First-principles data

r2SCAN+rVV10 predicts that Gd,Ti-codoped t-Hf0.5Zr0.5O2 (P42/nmc) with 12.5% Gd and 6.25% Ti on the cation sublattice and 3.12% of O sites vacant for charge compensation (σ = 0, single SQS configuration, Hf13Zr13Gd4Ti2O62) (remark: the tetragonal cell is distorted, and is tetragonal only on average) has an average effective coordination number of Ti of 4.6, an average bond distance of Ti to its bonded neighbors of 1.909 Å, an average effective coordination number of O of 3.3 and an average bond distance of O to its bonded neighbors of 2.138 Å.

r2SCAN+rVV10 predicts that SrTiO3 in its perovskite form ((001) film clamped to the lattice of SrMoO3, space group Ima2) (remark: not checked against measurements) has an effective CN of Ti atoms of 5.6, a maximum atomic displacement of Ti relative to its ideal position of 0.15 Å and a maximum atomic displacement of O relative to its ideal position of 0.16 Å.

r2SCAN+rVV10 gives Pca2₁ Hf0.5Zr0.5O2 with 6.25% Ti on the cation sites ((111)-oriented film at -2% biaxial strain, single Hf15Zr15Ti2O64 special quasirandom structure) an average effective coordination number of Ti of 6.2, an average bond distance of Ti to its bonded neighbors of 2.018 Å, an average effective coordination number of Hf of 6.8, an average bond distance of Hf to its bonded neighbors of 2.117 Å, an average effective coordination number of Zr of 6.8 and an average bond distance of Zr to its bonded neighbors of 2.128 Å.

r2SCAN+rVV10 gives polar orthorhombic (Pca21) ZrO2 with Ti on 6.25% of the cation sites (clamped to the polar phase's (001) plane at -1% biaxial strain, in its own lowest orientation, one quasi-random Zr30Ti2O64 cell) an average effective coordination number of Ti of 6.1, an average bond distance of Ti to its bonded neighbors of 2.019 Å, an average effective coordination number of Zr of 6.8, an average bond distance of Zr to its bonded neighbors of 2.137 Å, an average effective coordination number of O of 3.4 and an average bond distance of O to its bonded neighbors of 2.126 Å.